Calculated properties

PBE0-D3(BJ)//ωB97X-D3(BJ) gives the gas-phase dissociative electron attachment e⁻ + Hacac → CH3C(OH)CHCO⁻ (rearranged) + CH3 (parent molecule: acetylacetone (enol)) (remark: not checked against measurements) a thermochemical threshold E_th(0 K) of 1.02 eV. PBE0-D3(BJ)//ωB97X-D3(BJ) predicts that the gas-phase dissociative ionization e⁻ + Mg(iPr-amd)2 → Mg(iPr-amd)⁺ + iPr-amd + 2 e⁻ (iPr-amd: N,N'-diisopropylacetamidinato) (remark: not checked against measurements) has a thermochemical threshold E_th(0 K) of 10.15 eV. r2SCAN-D4//ωB97X-D3(BJ) gives the gas-phase ion-pair formation e⁻ + AlMe(PH3) → Al(PH3)⁺ + CH3⁻ + e⁻ (remark: not checked against measurements) a thermochemical threshold E_th(0 K) of 8.29 eV. PBE0-D3(BJ)//ωB97X-D3(BJ) gives the gas-phase ion-pair formation e⁻ + ZrCl(OMe)2 → ZrCl(OMe)⁺ + OCH3⁻ + e⁻ (remark: not checked against measurements) a thermochemical threshold E_th(0 K) of 10.09 eV. B2GP-PLYP-D3(BJ)//ωB97X-D3(BJ) predicts that the gas-phase dissociative ionization e⁻ + Pd(allyl)(NH2) → Pd(NH2) + allyl⁺ + 2 e⁻ (remark: not checked against measurements) has a thermochemical threshold E_th(0 K) of 11.06 eV. B2GP-PLYP-D3(BJ)//ωB97X-D3(BJ) predicts that the gas-phase dissociative electron attachment e⁻ + SiH2Me2 → SiH2Me⁻ + CH3 (remark: not checked against measurements) has a thermochemical threshold E_th(0 K) of 2.76 eV. CCSD(T)//ωB97X-D3(BJ) gives the gas-phase electron-impact dissociative ionization PdBr + e⁻ → Pd⁺ + Br + 2e⁻ (remark: not checked against measurements; includes a large, rough spin-orbit shift) a thermochemical threshold E_th(0 K) of 10.64 eV. CCSD(T)//ωB97X-D3(BJ) predicts that the gas-phase dissociative electron attachment e⁻ + CF2=CFCH=CH2 → C2F3 + C2H3⁻ (parent molecule: 1,1,2-trifluoro-1,3-butadiene) (remark: not checked against measurements) has a thermochemical threshold E_th(0 K) of 4.66 eV. PBE0-D3(BJ)//ωB97X-D3(BJ) gives the dipolar dissociation (DD) channel e⁻ + GeBrI3 → Br⁻ + [GeI3]⁺ + e⁻ (gas phase) (remark: not checked against measurements) a thermochemical threshold E_th(0 K) of 7.26 eV. B2GP-PLYP-D3(BJ)//ωB97X-D3(BJ) gives the gas-phase dissociative electron attachment e⁻ + GeCl3(OSiMe3) → GeCl2(OSiMe3) + Cl⁻ (remark: not checked against measurements) a thermochemical threshold E_th(0 K) of 0.38 eV. B2GP-PLYP-D3(BJ)//ωB97X-D3(BJ) gives the gas-phase ion-pair formation e⁻ + SiMe(NH2)2 → SiMe(NH2)⁺ + NH2⁻ + e⁻ (remark: not checked against measurements) a thermochemical threshold E_th(0 K) of 9.98 eV. r2SCAN-D4//ωB97X-D3(BJ) predicts that dissociative electron capture by ZnS to give Zn + S⁻ in the gas phase (remark: not checked against measurements) has a thermochemical threshold E_th(0 K) of -0.59 eV. r2SCAN-D4//ωB97X-D3(BJ) predicts that the gas-phase dissociative electron attachment e⁻ + IrCp(NH3) → Ir(NH3) + Cp⁻ (remark: not checked against measurements) has a thermochemical threshold E_th(0 K) of 1.93 eV. ωB97M-V//ωB97X-D3(BJ) predicts that the gas-phase dissociative ionization e⁻ + RuCl4 → RuCl3⁺ + Cl + 2 e⁻ (remark: not checked against measurements; a ground state's spin is unsure) has a thermochemical threshold E_th(0 K) of 12.09 eV. ωB97M-V//ωB97X-D3(BJ) gives the gas-phase dissociative electron attachment e⁻ + IrCl(PF3) → Ir(PF3) + Cl⁻ (remark: not checked against measurements) a thermochemical threshold E_th(0 K) of -0.14 eV. ωB97M-V//ωB97X-D3(BJ) predicts that the gas-phase dissociative electron attachment e⁻ + HfCp(OMe)2 → HfCp(OMe)⁻ + OCH3 (remark: not checked against measurements) has a thermochemical threshold E_th(0 K) of 4.70 eV. PBE0-D3(BJ)//ωB97X-D3(BJ) predicts that the gas-phase dissociative electron attachment e⁻ + InMe(OH)2 → InMe(OH)⁻ + OH (remark: not checked against measurements) has a thermochemical threshold E_th(0 K) of 2.03 eV. r2SCAN-D4//ωB97X-D3(BJ) predicts that the gas-phase dissociative electron attachment e⁻ + BMeCl → BCl⁻ + CH3 (remark: not checked against measurements) has a thermochemical threshold E_th(0 K) of 2.79 eV. PBE0-D3(BJ)//ωB97X-D3(BJ) predicts that the gas-phase dissociative ionization e⁻ + HfCp(NH2)2 → HfCp(NH2)⁺ + NH2 + 2 e⁻ (remark: not checked against measurements) has a thermochemical threshold E_th(0 K) of 10.23 eV. B2GP-PLYP-D3(BJ)//ωB97X-D3(BJ) predicts that the gas-phase dissociative ionization e⁻ + Sb(vinyl)2 → Sb(vinyl) + C2H3⁺ + 2 e⁻ (remark: not checked against measurements) has a thermochemical threshold E_th(0 K) of 11.27 eV. B2GP-PLYP-D3(BJ)//ωB97X-D3(BJ) gives the gas-phase dissociative electron attachment e⁻ + n-C3F7 → C2F4⁻ + CF3 (parent molecule: heptafluoropropyl radical) (remark: not checked against measurements) a thermochemical threshold E_th(0 K) of 1.79 eV. PBE0-D3(BJ)//ωB97X-D3(BJ) gives the gas-phase dissociative electron attachment e⁻ + W(O)Me2 → W(O)Me + CH3⁻ (remark: not checked against measurements; a ground state's spin is unsure) a thermochemical threshold E_th(0 K) of 3.32 eV. CCSD(T)//ωB97X-D3(BJ) predicts that the Sn(NH2)⁺ + F + 2e⁻ channel in electron ionization of gaseous SnF(NH2) (remark: not checked against measurements) has a thermochemical threshold E_th(0 K) of 11.86 eV. CCSD(T)//ωB97X-D3(BJ) predicts that the BBr⁺ + Cl + 2e⁻ channel in electron ionization of gaseous BClBr (remark: not checked against measurements) has a thermochemical threshold E_th(0 K) of 13.11 eV.